Computed values

PBEsol predicts that NiBeSi (F-43m) has a square-wire resistivity ρ (w = 8 nm, T = 300 K) of 21.6 μΩ-cm. PBEsol predicts that Ca2Pt2Al (Immm) has a square-wire resistivity ρ (w = 8 nm, T = 300 K) of 12.5 μΩ-cm.